Calculated properties

A Zn atom (neighbours O at 1.91, 1.95, 1.98 and 2.02 Å; nearest metal Zn at 2.66 Å; 3.19 Å from the defect) at an O vacancy (charge +2; the missing O was bonded to 2 In and 2 Zn; nearest metals In at 2.2 Å, Zn at 2.2 Å, In at 2.4 Å, Zn at 2.5 Å and Zn at 3.2 Å) in In-Zn-O in the amorphous phase (In:Zn at. ratio 1:5) was studied in r²SCAN (remark: such values missed their lab check; a learned potential made the glass; the structure isn't a minimum in HSE06), where its ⁶⁷Zn C_Q equals 22.7 MHz and its EFG asymmetry parameter η equals 0.57.
Within LAK on r2SCAN geometries, a Zn atom (bonded to 4 O; 3.33 Å from the defect) at an O vacancy holding one H (charge -1; as H on metal; the missing O was bonded to 3 In and 1 Ga; nearest metals In at 2.0 Å, Ga at 2.1 Å, In at 2.2 Å, In at 2.2 Å and Zn at 3.3 Å) in amorphous InGaZnO_x (In/Ga/Zn molar ratio 3/1/2) (remark: such values missed their lab check; a learned potential made the glass; it may ionize in a larger cell; metals trap two of the electrons, and in HSE06 such forms are almost never as stable as charge +1) is found to have a ⁶⁷Zn C_Q of 15.6 MHz.
Within LAK on r2SCAN geometries, a Zn atom (bonded to 5 O; 3.92 Å from the defect) at an O vacancy holding two H (charge 0; as two H on metals; the missing O was bonded to 3 Ga and 1 Zn; nearest metals Ga at 1.7 Å, Ga at 2.0 Å, Ga at 2.4 Å, Zn at 2.7 Å and Ga at 3.5 Å) in amorphous InGaZnO_x (In/Ga/Zn molar ratio 1/4/1) (remark: such values missed their lab check; a learned potential made the glass; the sign means little, as η is near 1) is found to have a ⁶⁷Zn C_Q of -16.7 MHz.
Within LAK on r2SCAN geometries, a Zn atom (neighbours O at 1.95, 1.97 and 1.97 Å; H at 1.70 Å; nearest metal Zn at 2.66 Å; 1.7 Å from the defect) at an O vacancy with one H 2.4 Å away (charge -1; as H on metal; the missing O was bonded to 1 In and 3 Zn; the metals nearest to the vacant site are In at 1.7 Å, Zn at 1.8 Å, Zn at 2.0 Å, Zn at 2.3 Å and In at 3.3 Å) in In-Zn-O in the amorphous phase (In:Zn at. ratio 1:3) (remark: such values missed their lab check; a learned potential made the glass; it may ionize in a larger cell; metals trap two of the electrons, and in HSE06 such forms are almost never as stable as charge +1; the sign means little, as η is near 1) is found to have a ⁶⁷Zn C_Q of -14.1 MHz and an EFG asymmetry parameter η of 0.88.
A Zn atom (bonded to 4 O; 2.41 Å from the defect) at interstitial H (charge +1; as a hydroxyl; nearest metals Zn at 2.4 Å, In at 2.5 Å, In at 2.6 Å, In at 2.7 Å and Zn at 2.8 Å) in In-Zn-O in the amorphous phase (In:Zn at. ratio 2:1) was studied in HSE06 on r2SCAN geometries (remark: such values missed their lab check; a learned potential made the glass), where its ⁶⁷Zn C_Q equals 21.2 MHz.
Within r2SCAN with semicore states, a Zn atom (bonded to 4 O at 1.94 to 2.09 Å) in amorphous In-Ga-Zn oxide (In:Ga:Zn = 1:3:6) (defect-free, quenched sample 5) (remark: such values missed their lab check; a learned potential made the glass) is found to have a ⁶⁷Zn C_Q of 17.3 MHz.
Within LAK on r2SCAN geometries, a Zn atom (bonded to 3 O at 1.86 to 1.93 Å) in Ga-Zn-O in the amorphous phase (Ga:Zn at. ratio 1:2) (melt-quench model no. 5, without defects) (remark: such values missed their lab check; a learned potential made the glass) is found to have a ⁶⁷Zn C_Q of 57.6 MHz.
Within HSE06 on r2SCAN geometries, a Zn atom (bonded to 4 O; 3.80 Å from the defect) at interstitial H (charge -1; as H on metal; nearest metals Zn at 1.6 Å, In at 1.9 Å, Ga at 3.4 Å, Zn at 3.5 Å and Zn at 3.5 Å) in amorphous InGaZnO_x (In/Ga/Zn molar ratio 2/1/2) (remark: such values missed their lab check; a learned potential made the glass; usually not the lowest form at this charge) is found to have a ⁶⁷Zn C_Q of 18.6 MHz.
Within r2SCAN with semicore states, a Zn atom (bonded to 4 O at 1.89 to 2.09 Å) in In-Zn-O in the amorphous phase (In:Zn at. ratio 5:1) (melt-quench model no. 7, without defects) (remark: such values missed their lab check; a learned potential made the glass) is found to have a ⁶⁷Zn C_Q of 26.7 MHz.
Within LAK on r2SCAN geometries, a Zn atom (bonded to 4 O at 1.90 to 2.04 Å) in amorphous InGaZnO_x (In/Ga/Zn molar ratio 1/2/1) (melt-quench model no. 6, without defects) (remark: such values missed their lab check; a learned potential made the glass) is found to have a ⁶⁷Zn C_Q of 25.0 MHz.
A Zn atom (bonded to 4 O; 2.84 Å from the defect) at an O vacancy holding one H (charge -1; as H on metal; the missing O was bonded to 1 In, 1 Ga and 1 Zn; nearest metals Zn at 1.7 Å, In at 1.9 Å, Ga at 2.3 Å, Ga at 2.6 Å and Ga at 3.1 Å) in amorphous InGaZnO₄ (a-InGaZnO₄) was studied in HSE06 on r2SCAN geometries (remark: such values missed their lab check; a learned potential made the glass; it may ionize in a larger cell; metals trap two of the electrons, and in HSE06 such forms are almost never as stable as charge +1), where its ⁶⁷Zn C_Q equals 10.0 MHz.
Within r²SCAN, a Zn atom (bonded to 5 O; 3.64 Å from the defect) at an O vacancy with one H 2.0 Å away (charge -1; as H on metal; the missing O was bonded to 1 In, 1 Ga and 1 Zn; the metals nearest to the vacant site are Zn at 1.6 Å, Ga at 1.7 Å, In at 2.3 Å, Zn at 3.4 Å and In at 3.4 Å) in amorphous In-Ga-Zn oxide (In:Ga:Zn = 5:1:6) (remark: such values missed their lab check; a learned potential made the glass; it may ionize in a larger cell; metals trap two of the electrons, and in HSE06 such forms are almost never as stable as charge +1) is found to have a ⁶⁷Zn C_Q of -23.8 MHz and an EFG asymmetry parameter η of 0.26.
A Zn atom (bonded to 4 O and 1 H; to 4 O without the defect; 1.75 Å from the defect) at an O vacancy holding one H (charge -1; as H on metal; the missing O was bonded to 1 Ga and 2 Zn; nearest metals Zn at 1.6 Å, Ga at 1.7 Å, Zn at 2.1 Å, Zn at 3.2 Å and Ga at 3.3 Å) in amorphous In-Ga-Zn oxide (In:Ga:Zn = 1:1:2) was studied in r²SCAN (remark: such values missed their lab check; a learned potential made the glass; it may ionize in a larger cell; metals trap two of the electrons, and in HSE06 such forms are almost never as stable as charge +1), where its ⁶⁷Zn C_Q equals -8.1 MHz and its EFG asymmetry parameter η equals 0.85.
Within LAK on r2SCAN geometries, a Zn atom (bonded to 4 O; 3.85 Å from the defect) at an O vacancy (charge 0; the missing O was bonded to 4 Zn; nearest metals Zn at 1.6 Å, Zn at 1.7 Å, Zn at 1.9 Å, Zn at 2.4 Å and Zn at 3.1 Å) in Ga-Zn-O in the amorphous phase (Ga:Zn at. ratio 1:5) (remark: such values missed their lab check; a learned potential made the glass) is found to have a ⁶⁷Zn C_Q of -13.7 MHz.
Within HSE06 on r2SCAN geometries, a Zn atom (bonded to 3 O; 3.34 Å from the defect) at an O vacancy (charge +2; the missing O was bonded to 2 In, 1 Ga and 1 Zn; nearest metals Zn at 2.2 Å, In at 2.3 Å, In at 2.3 Å, Ga at 2.9 Å and Ga at 3.2 Å) in amorphous InGaZnO_x (In/Ga/Zn molar ratio 1/3/2) (remark: such values missed their lab check; a learned potential made the glass) is found to have a ⁶⁷Zn C_Q of 47.0 MHz.
A Zn atom (bonded to 4 O at 1.99 to 2.06 Å) in amorphous InGaZnO_x (In/Ga/Zn molar ratio 1/1/4) (melt-quench model no. 6, without defects) was studied in LAK on r2SCAN geometries (remark: such values missed their lab check; a learned potential made the glass), where its ⁶⁷Zn C_Q equals -15.2 MHz.
A Zn atom (bonded to 4 O; 2.75 Å from the defect) (the lower in coupling of 2 such) at interstitial H (charge +1; as a hydroxyl; nearest metals In at 2.5 Å, Zn at 2.6 Å, In at 2.6 Å, Zn at 2.7 Å and Zn at 2.8 Å) in amorphous In-Ga-Zn oxide (In:Ga:Zn = 2:1:3) was studied in LAK on r2SCAN geometries (remark: such values missed their lab check; a learned potential made the glass), where its ⁶⁷Zn C_Q equals -21.5 MHz.
Within HSE06 on r2SCAN geometries, a Zn atom (bonded to 4 O; to 5 O without the defect; 2.94 Å from the defect) at an O vacancy (charge +2; the missing O was bonded to 2 In and 2 Zn; nearest metals In at 2.4 Å, Zn at 2.5 Å, Zn at 2.7 Å, In at 2.8 Å and Zn at 2.9 Å) in In-Zn-O in the amorphous phase (In:Zn at. ratio 1:2) (remark: such values missed their lab check; a learned potential made the glass; includes a lasting rearrangement of the glass) is found to have a ⁶⁷Zn C_Q of 20.0 MHz.
Within r²SCAN, a Zn atom (bonded to 5 O; 3.95 Å from the defect) at interstitial H (charge +1; as a hydroxyl; nearest metals Ga at 2.3 Å, Ga at 2.4 Å, Ga at 2.7 Å, Ga at 2.9 Å and Ga at 3.0 Å) in Ga-Zn-O in the amorphous phase (Ga:Zn at. ratio 5:1) (remark: such values missed their lab check; a learned potential made the glass) is found to have a ⁶⁷Zn C_Q of 15.5 MHz and an EFG asymmetry parameter η of 0.45.
Within HSE06 on r2SCAN geometries, a Zn atom (bonded to 4 O; 3.60 Å from the defect) at interstitial H (charge -1; as a hydroxyl; nearest metals Zn at 2.4 Å, Ga at 2.5 Å, Ga at 2.6 Å, Zn at 2.6 Å and Ga at 2.9 Å) in Ga-Zn-O in the amorphous phase (Ga:Zn at. ratio 1:1) (remark: such values missed their lab check; a learned potential made the glass; metals trap two of the electrons) is found to have a ⁶⁷Zn C_Q of -16.9 MHz.
Within LAK on r2SCAN geometries, a Zn atom (bonded to 4 O; 3.62 Å from the defect) at an O vacancy (charge 0; the missing O was bonded to 1 In and 2 Zn; nearest metals Zn at 1.7 Å, In at 1.8 Å, Zn at 2.3 Å, Zn at 3.4 Å and Zn at 3.5 Å) in amorphous In-Zn oxide (In:Zn = 1:1) (remark: such values missed their lab check; a learned potential made the glass; the structure isn't a minimum in HSE06) is found to have a ⁶⁷Zn C_Q of -26.8 MHz.
A Zn atom (bonded to 4 O; 3.12 Å from the defect) at interstitial H (charge -1; as a hydroxyl; nearest metals In at 2.3 Å, Ga at 2.5 Å, Ga at 2.6 Å, Ga at 2.7 Å and Zn at 3.0 Å) in amorphous InGaZnO_x (In/Ga/Zn molar ratio 2/3/1) was studied in r²SCAN (remark: such values missed their lab check; a learned potential made the glass; metals trap two of the electrons, and in HSE06 such forms are almost never as stable as charge +1; includes a lasting rearrangement of the glass), where its ⁶⁷Zn C_Q equals -24.2 MHz and its EFG asymmetry parameter η equals 0.68.
Within r2SCAN with semicore states, a Zn atom (bonded to 4 O at 1.94 to 2.12 Å) in amorphous InGaZnO_x (In/Ga/Zn molar ratio 3/2/1) (melt-quench model no. 3, without defects) (remark: such values missed their lab check; a learned potential made the glass; the sign means little, as η is near 1) is found to have a ⁶⁷Zn C_Q of -25.8 MHz.
Within HSE06 on r2SCAN geometries, a Zn atom (bonded to 4 O; 2.97 Å from the defect) at interstitial H (charge +1; as a hydroxyl; nearest metals Zn at 2.3 Å, Zn at 2.4 Å, Zn at 2.6 Å, In at 2.8 Å and Zn at 3.0 Å) in amorphous InGaZnO_x (In/Ga/Zn molar ratio 5/1/3) (remark: such values missed their lab check; a learned potential made the glass) is found to have a ⁶⁷Zn C_Q of 26.4 MHz.